First-principles data

stack of two PdS2 monolayers
functional: r2SCAN+rVV10
layer-breathing force constant per unit area (K_z): 80.6 GPa/nm
tangential stiffness: 23.1 GPa/nm
interlayer gap d_gap (nucleus to nucleus): 2.507 Å

stack of two TaMnTe3 monolayers
functional: r2SCAN+rVV10
layer-breathing force constant per unit area (K_z): 50.1 GPa/nm
tangential stiffness: 18.2 GPa/nm
interlayer gap d_gap (nucleus to nucleus): 2.317 Å

bilayer LuBiTe3
functional: r2SCAN+rVV10
layer-breathing force constant per unit area (K_z): 36.2 GPa/nm
tangential stiffness: 12.1 GPa/nm
interlayer gap d_gap (nucleus to nucleus): 3.261 Å

bilayer Nb2Te6I
functional: r2SCAN+rVV10
layer-breathing force constant per unit area (K_z): 45.3 GPa/nm
tangential stiffness: 15.2 GPa/nm
interlayer gap d_gap (nucleus to nucleus): 1.623 Å

stack of two GeP monolayers
functional: r2SCAN+rVV10
remark: this method failed a lab check: normal stiffness
layer-breathing force constant per unit area (K_z): 29.5 GPa/nm

stack of two VCl3 monolayers
functional: r2SCAN+rVV10
remark: this method failed a lab check: normal stiffness
layer-breathing force constant per unit area (K_z): 51.3 GPa/nm

stack of two Pb2As2Te5 monolayers
functional: r2SCAN+rVV10
layer-breathing force constant per unit area (K_z): 27.0 GPa/nm
tangential stiffness: 17.5 GPa/nm
interlayer gap d_gap (nucleus to nucleus): 2.826 Å

stack of two SrBi2O4 monolayers
functional: r2SCAN+rVV10
remark: this method failed a lab check: normal stiffness
layer-breathing force constant per unit area (K_z): 60.3 GPa/nm

bilayer NiO2
functional: r2SCAN+rVV10
remark: this method failed a lab check: normal stiffness
layer-breathing force constant per unit area (K_z): 97.7 GPa/nm

stack of two TaRuTe4 monolayers
functional: r2SCAN+rVV10
layer-breathing force constant per unit area (K_z): 43.7 GPa/nm
tangential stiffness: 19.4 GPa/nm
interlayer gap d_gap (nucleus to nucleus): 2.779 Å

bilayer Ni2SbTe2
functional: r2SCAN+rVV10
layer-breathing force constant per unit area (K_z): 45.4 GPa/nm
tangential stiffness: 29.2 GPa/nm
interlayer gap d_gap (nucleus to nucleus): 2.974 Å

bilayer Pb2Bi2S5
functional: r2SCAN+rVV10
layer-breathing force constant per unit area (K_z): 33.1 GPa/nm
tangential stiffness: 16.0 GPa/nm
interlayer gap d_gap (nucleus to nucleus): 2.742 Å

stack of two SnSb2Te4 monolayers
functional: r2SCAN+rVV10
layer-breathing force constant per unit area (K_z): 31.3 GPa/nm
tangential stiffness: 17.1 GPa/nm
interlayer gap d_gap (nucleus to nucleus): 2.932 Å